Calculated properties

Calculations on the (001) surface of orthorhombic Mn3 Ru1 (Cmcm) with RPBE yield an oxygen adsorption energy calculated with the RPBE functional of -1.18 eV, a nitrogen adsorption energy calculated with the RPBE functional of -1.05 eV and a ΔE_N* − ΔE_O* (RPBE) of 0.129 eV.

With RPBE, we obtain for the (112) surface of tetragonal Pd5 Sc1 Sn1 (P4/mmm) (slab: large) an oxygen adsorption energy calculated with the RPBE functional of 0.23 eV, an OH adsorption energy using the revised PBE functional of Hammer, Hansen and Nørskov of -0.54 eV and a DFT-RPBE adsorption energy of atomic oxygen minus that of OH of 0.77 eV.

Calculations on the (101) surface of monoclinic Al1 Co4 Fe1 (C2/m) (slab: large) with RPBE yield an oxygen adsorption energy calculated with the RPBE functional of -0.42 eV.

With RPBE, we obtain for the (001) surface of orthorhombic Cu2 Na1 O2 (Pnma) (remark: relaxed again to a volume 12% larger than its try's) an oxygen adsorption energy calculated with the RPBE functional of 3.41 eV.

Calculations on the (010) surface of orthorhombic B1 Fe1 (Cmcm) (slab: large) with RPBE yield an oxygen adsorption energy calculated with the RPBE functional of -0.013 eV.

With RPBE, we obtain for the (111) surface of cubic Mo2 O7 Y2 (Fd3̄m) an oxygen adsorption energy calculated with the RPBE functional of -1.38 eV, a chlorine adsorption energy calculated with the RPBE functional of -1.99 eV and a ΔE_O* − ΔE_Cl* (RPBE) of 0.61 eV.

Calculations on the (101) surface of YNi2Si (Pnma) with RPBE yield an oxygen adsorption energy calculated with the RPBE functional of -1.43 eV.

Calculations on the (201) surface of Fe2Pd5 (C2/c) with RPBE yield an oxygen adsorption energy calculated with the RPBE functional of -0.05 eV.

With RPBE, we obtain for orthorhombic Hf2 N1 Zn1 (Cmcm) an oxygen adsorption energy calculated with the RPBE functional of -1.63 eV, a carbon adsorption energy calculated with the RPBE functional of 2.19 eV and a ΔE_C* − ΔE_O* (RPBE) of 3.81 eV.

With RPBE, we obtain for the (301) surface of AgAl8 (I4/mmm) (slab: large) an oxygen adsorption energy calculated with the RPBE functional of -1.681 eV.

Calculations on the (113) surface of MgNi2Pt9 (P4/mmm) with RPBE yield an oxygen adsorption energy calculated with the RPBE functional of 0.90 eV, an OH adsorption energy using the revised PBE functional of Hammer, Hansen and Nørskov of 0.20 eV and a DFT-RPBE adsorption energy of atomic oxygen minus that of OH of 0.70 eV.

With RPBE, we obtain for the (111) surface of cubic B3 Co10 Sn1 (Fm3̄m) an oxygen adsorption energy calculated with the RPBE functional of -0.345 eV.

Calculations on the (101̄4) surface of rhombohedral C2 Hf1 Nb1 (R3̄m) with RPBE yield an oxygen adsorption energy calculated with the RPBE functional of 0.24 eV.

With RPBE, we obtain for the (103) surface of orthorhombic Ge2 Ir1 Y1 (Immm) an oxygen adsorption energy calculated with the RPBE functional of -1.207 eV.

Calculations on AlGeSb (P-3m1) with RPBE (remark: −0.24 eV on another face) yield an oxygen adsorption energy calculated with the RPBE functional of -1.55 eV.

Calculations on PdAg6 (R-3m) with RPBE yield an oxygen adsorption energy calculated with the RPBE functional of 2.03 eV.

With RPBE, we obtain for the (0001) surface of Nb4AlSnC2 (P-6m2) an oxygen adsorption energy calculated with the RPBE functional of -2.291 eV.

With RPBE, we obtain for the (0001) surface of hexagonal N1 Re2 (P6₃/mmc) an oxygen adsorption energy calculated with the RPBE functional of -0.05 eV.

With RPBE, we obtain for the (110) surface of cubic Co4 Ge1 Mn3 (Im3̄m) (slab: large) an oxygen adsorption energy calculated with the RPBE functional of -0.875 eV.

With RPBE, we obtain for tetragonal Rb1 Zn11 (I4₁/amd) (remark: relaxed again to a volume 11% larger than its try's) an oxygen adsorption energy calculated with the RPBE functional of -0.03 eV, a CO adsorption energy using the revised PBE functional of Hammer, Hansen and Nørskov of -0.31 eV and a DFT-RPBE adsorption energy of atomic oxygen minus that of CO of 0.28 eV.

With RPBE, we obtain for the (111) surface of TmPt2Cu (P4/mmm) an oxygen adsorption energy calculated with the RPBE functional of 0.25 eV, a CO adsorption energy using the revised PBE functional of Hammer, Hansen and Nørskov of -1.08 eV and a DFT-RPBE adsorption energy of atomic oxygen minus that of CO of 1.335 eV.

With RPBE, we obtain for the (110) surface of FeCo2 (P4/mmm) an oxygen adsorption energy calculated with the RPBE functional of -0.375 eV.

With RPBE, we obtain for the (0001) surface of trigonal Co3 Fe2 Ge1 (P3̄m1) an oxygen adsorption energy calculated with the RPBE functional of -0.056 eV.

With RPBE, we obtain for A15 Mo₃Si an oxygen adsorption energy calculated with the RPBE functional of -1.31 eV, a carbon adsorption energy calculated with the RPBE functional of 1.71 eV and a ΔE_C* − ΔE_O* (RPBE) of 3.02 eV.

With RPBE, we obtain for the (001) surface of perovskite PbRuO3 (Pnma) an oxygen adsorption energy calculated with the RPBE functional of 1.16 eV.

Calculations on the (102) surface of famatinite-type Cu₃AsSe₄ with RPBE yield an oxygen adsorption energy calculated with the RPBE functional of 1.70 eV.

With RPBE, we obtain for the (0001) surface of hexagonal Co1 Ge1 Mn1 (P6₃mc) an oxygen adsorption energy calculated with the RPBE functional of 0.453 eV.

With RPBE, we obtain for the (221) surface of orthorhombic Ag5 Pd3 (Cmmm) an oxygen adsorption energy calculated with the RPBE functional of 1.83 eV.

Calculations on the (101̄0) surface of hexagonal Cu1 Nb5 Sn3 (P6₃/mcm) with RPBE yield an oxygen adsorption energy calculated with the RPBE functional of -1.76 eV.

Calculations on orthorhombic Ag3 Pd4 (Immm) with RPBE (remark: +1.39 eV on another face) yield an oxygen adsorption energy calculated with the RPBE functional of 1.68 eV.

With RPBE, we obtain for the (114) surface of Pd5Ag2Sb (I4/mmm) an oxygen adsorption energy calculated with the RPBE functional of 1.86 eV.

Calculations on the (301) surface of tetragonal Cu8 Si1 (I4/mmm) with RPBE yield an oxygen adsorption energy calculated with the RPBE functional of 0.18 eV, a CO adsorption energy using the revised PBE functional of Hammer, Hansen and Nørskov of -0.53 eV and a DFT-RPBE adsorption energy of atomic oxygen minus that of CO of 0.71 eV.